Calculated properties

Formula  Symmetry  Functional  Remark  Elastic constant C11 [GPa]  Elastic constant C12 [GPa]  Elastic constant C13 [GPa]  Elastic constant C33 [GPa]  Elastic constant C44 [GPa]
cobalt silver antimonide (CoAgSb6)  R-3  PET-OMat-S (machine-learned potential)  doubtful: the cell is unstable against strain in DFT  66.65  74.47  41.28  64.89  16.31
Co4PtGe4  I4/mmm  MACE-MPA-0 (machine-learned potential)  -  169.2  91.91  105.6  202.6  -8.79
LaPt2Ga2  P4/nmm  PET-OMat-S (machine-learned potential)  doubtful: the cell is unstable against strain in DFT  138.7  76.04  110.3  142.7  33.21
Y2S2Te  I4/mmm  PBEsol  doubtful: the cell is unstable against strain in DFT  75.71  48.60  19.24  90.75  -20.38